Computed values

Compound, System, Theory, Remark, Result
β-Si3N4, "substitutional carbon impurity at the silicon site, N↑ − N↓ equivalent to 0 μB at q = -2 and 1 μB at q = -3", r²SCAN, one charge is never the lowest (negative U); from an extrapolated curve; such values missed their lab check, Franck–Condon relaxation energy in charge state -3 after a vertical transition from charge state -2 2.62 eV
diamond (Fd-3m) with Te on 0.781% of the C sites (1.4×10²¹ cm⁻³), "periodic array of neutral dopants, at the undoped r2SCAN lattice, site symmetry 3m, no spin-orbit coupling", r²SCAN, "not checked against measurements; another form is close in energy, and other methods may prefer it", "doped-to-undoped conduction band velocity ratio at the filling level for one electron per dopant, corrected for supercell band folding 0.90; Bloch spectral weight of the unfolded CB where E_F would lie if each dopant donated one electron 66 %; proportion of conduction-band wavefunction weight on Te sites at E_F assuming one electron per dopant 15 %; projected weight of the undoped conduction band on the atom to be replaced, at the level one electron per dopant would reach 0.8 %"